DFT-PBE run on SrTa2O6 in P-3 finished: heat of formation = -3.0 eV atom⁻¹